First-principles data

Q: What does PET-OMat-S (machine-learned potential) give for NiCuTe (F-43m) (under biaxial strain of -3% in the (001) plane, other dimensions fixed) (remark: without LO-TO splitting)?
A: The highest zone-center phonon is 240 cm⁻¹.

Q: What does r2SCAN meta-GGA give for SnGe<sub>2</sub>STe<sub>2</sub> (P3m1)?
A: The electron effective mass is 0.23 electron masses.

Q: What does r2SCAN meta-GGA give for B<sub>2</sub>Al<sub>2</sub>NAsP<sub>2</sub> (C2)?
A: The hole mass (harmonic mean over directions) is 0.336 m_e, the highest zone-centre vibration of the computed cell is 771.1 cm⁻¹ and the energy of mixing from B2Al2NP3 and B2Al2NAs3 in the C2 structure is -18.40 meV/atom.

Q: What does HSEsol give for In<sub>3</sub>AsS<sub>2</sub>Se<sub>4</sub> (Cm)?
A: The calculated smallest direct gap is 1.137 eV.

Q: What does GGA-PBEsol give for Hf4CoAg (P4/mmm)?
A: The magnetic moment is 0.05 μB per atom.

Task: estimate the GGA-PBEsol result for ordered Cd<sub>0.8</sub>Zn<sub>0.2</sub>Se<sub>0.2</sub>Te<sub>0.8</sub> (I-4m2).
Answer: elastic constant C13 38.43 GPa, elastic constant C33 57.77 GPa, elastic constant C44 21.42 GPa, Poisson's ratio (Hill average) 0.343, longitudinal speed of sound in a polycrystal 3.368 km/s and transverse speed of sound in a polycrystal 1.646 km/s

Q: What does r2SCAN+D3(BJ) give for In2Sb2S3Te3 (R-3m) (on the lattice of Bi2Sb2S3Te3)?
A: The mean distance to the nearest neighbour is 2.847 Å and the mean distance from the In site to its 6 nearest neighbours is 2.784 Å.

Q: What does evGW0@PBEsol give for In2GaAl3As6 (P31m)?
A: The calculated band gap is 1.54 eV.

Task: estimate the GGA-PBEsol result for Ru3Cu2Al5 (P4/mmm).
Answer: bulk modulus 175 GPa

Q: What does vdW-DF2 give for D022 Pd<sub>3</sub>In?
A: The volume is 18.2 Å³ per atom.

Q: What does GGA-PBEsol give for Ce2NBi (P4/nmm)?
A: The density of states within about 0.2 eV of the Fermi level is 3.663 states/eV per atom, the spin polarisation near the Fermi level is 86.62 % and the largest spin moment on one atom is 0.641 μB.

Task: estimate the r2SCAN meta-GGA result for NbRu3 (Pmm2).
Answer: density 11.32 g/cm³, mean distance to the nearest neighbour 2.683 Å, lattice constant a 2.834 Å, lattice constant b 4.364 Å, lattice constant c 4.698 Å and shortest distance from Ru to another atom 2.676 Å

Task: estimate the r2SCAN+rVV10 result for Pb<sub>2</sub>SnBr<sub>6</sub> (R-3m) (at p = 3 GPa) (remark: without LO-TO splitting).
Answer: highest zone-center phonon 179 cm⁻¹

Task: estimate the PET-OMat-S (machine-learned potential) result for Nb<sub>2</sub>TaMo<sub>3</sub> (P4mm).
Answer: bulk modulus 214 GPa

Q: What does optB88-vdW give for SnSeS<sub>4</sub> (P2/m) (at p = 8 GPa) (remark: without LO-TO splitting)?
A: The highest zone-center phonon is 341 cm⁻¹.

Task: estimate the PET-MAD-S 1.6 (machine-learned potential) result for cubic Laves phase TiCo<sub>2</sub> ([001]–[110] shear strain: +1.8%).
Answer: energy relative to the unstrained cell 1.343 meV/atom and shear stress 2.055 GPa